Simulation summary

1. HfZrO4 [Pc], Ga on Hf's site next to Y on Zr's site, an ordered alloy, in its lowest form at each charge: HSE06 (remark: the pair may not be bound; not checked against measurements) variation in defect formation energy with Fermi level at the top of the valence band, charge state -2, isotropic volume change of -1.5% 137 meV, variation in defect formation energy with Fermi level at the top of the valence band, charge state -2, isotropic volume change of +1.5% -137 meV, change in defect formation energy at -2% biaxial strain in the (001) plane for charge state -2, with the Fermi level at the VBM 122 meV, change in defect formation energy at +2% biaxial strain in the (001) plane for charge state -2, with the Fermi level at the VBM -253 meV, formation energy relative to the unstrained crystal at -1% strain under [100] uniaxial stress, charge -2, Fermi energy at the valence band edge 0 meV, formation energy relative to the unstrained crystal at +1% strain under [100] uniaxial stress, charge -2, Fermi energy at the valence band edge -13 meV
2. β-Ga₂O₃, substitutional germanium impurity at the gallium site next to a substitutional beryllium impurity at the gallium site, ground-state structure at each charge state q: HSE06 (remark: the supercell may bias an open shell's anisotropy; not checked against measurements) variation in defect formation energy with Fermi level at the top of the valence band, charge state +1, isotropic volume change of -1.5% -133 meV, variation in defect formation energy with Fermi level at the top of the valence band, charge state +1, isotropic volume change of +1.5% 124 meV, change in defect formation energy at -2% biaxial strain in the (001) plane for charge state +1, with the Fermi level at the VBM -301 meV, change in defect formation energy at +2% biaxial strain in the (001) plane for charge state +1, with the Fermi level at the VBM 371 meV, formation energy relative to the unstrained crystal at -1% strain under [100] uniaxial stress, charge +1, Fermi energy at the valence band edge -23 meV, formation energy relative to the unstrained crystal at +1% strain under [100] uniaxial stress, charge +1, Fermi energy at the valence band edge 23 meV
3. monoclinic HfO2 [P21/c], Ca on Hf's site next to a vacancy of O, in its lowest form at each charge: HSE06 (remark: not checked against measurements) ΔEf (q = 0) at a hydrostatic volume change ΔV/V0 = -1.5% 103 meV, ΔEf (q = 0) at a hydrostatic volume change ΔV/V0 = +1.5% -104 meV, formation energy at -2% (001) biaxial strain relative to the unstrained crystal, q = 0 154 meV, formation energy at +2% (001) biaxial strain relative to the unstrained crystal, q = 0 -220 meV, strain-induced shift in formation energy for charge state q = 0, uniaxial stress along [100], ε = -1% 35 meV, strain-induced shift in formation energy for charge state q = 0, uniaxial stress along [100], ε = +1% -42 meV